SevenNet-0 (machine-learned potential) predicts that YNi2Ge (P63/mmc) has a heat of formation of -0.63 eV per atom.
hybrid DFT (HSE06) predicts that hexagonal BaNiZnH₆ (P-6m2, no. 187) has a mean atomic volume of 10.3 Å³/atom.
TM predicts that Al2BAs3 (I-4m2) has a mean atomic volume of 19.4 Å³/atom.
hybrid DFT (HSE06) gives NbPtTl (F-43m) a theoretical min. direct gap of 1.115 eV and a directionally averaged hole effective mass (harmonic mean) of 0.229 m0.
DFT (r2SCAN) predicts that K4IClBr2 (I-4) has a mean atomic volume of 50.8 Å³/atom.
DFT (r2SCAN) predicts that rhombohedral BaIn₂PbCl₆ (R3, no. 146) (in the SrIn₂PbCl₆ lattice) (remark: without LO-TO splitting) has a highest optical phonon frequency at Γ of 235 cm⁻¹.
DFT (r2SCAN) gives NaLi3H4 (Pm-3m) an enthalpy of mixing ΔH_mix from the Fm-3m end members LiH and NaH of 51.90 meV atom⁻¹.
DSH predicts that monoclinic ordered Ga₀.₂₅Al₀.₂₅In₀.₅N (Pc, no. 7) has a theoretical band gap of 2.65 eV.